Simulation summary

With DFT-r2SCAN, we obtain for tetragonal RuMnLaGe2 (I-4m2) a real permittivity ε′ at 633 nm of 3.4 and an imaginary part of the relative permittivity at 633 nm of 18.